First-principles data

Na₂Zn₃(SeO₃)₄ (C2/c, #15) was studied in optB88-vdW, where its formation energy equals -1.33 eV atom⁻¹.

Within B3LYP, rock-salt LaS (Fm-3m) is found to have a formation energy of -2.35 eV atom⁻¹. When LaS (Fm-3m) is measured, the formation enthalpy is -109 kcal/mol (298 K).

tetragonal PbTiO₃ was studied in rVV10, where its formation energy equals -2.52 eV atom⁻¹. In the lab, PbTiO3 (P4mm) shows a formation enthalpy of -286.5 kcal/mol (distorted CaTiO3 type, 298 K).

Within optB86b-vdW, CrB-type NiB is found to have a formation energy of -0.24 eV atom⁻¹. In the lab, it shows a formation enthalpy of -46.4 kJ/mol (orthorhombic, 298 K).